Calculated properties

Hf₂Ru₂AsP in P-6, #174, (0001) in-plane biaxial strain of +1% by SevenNet-0 (machine-learned potential) => energy relative to the unstrained cell 1.384 meV/atom, mean in-plane stress, positive in tension 1.472 GPa
FePtNi6 in Pmm2, +2% biaxial strain in the (010) plane by MACE-MPA-0 (machine-learned potential) => energy relative to the unstrained cell 9.786 meV/atom, mean in-plane stress, positive in tension 6.628 GPa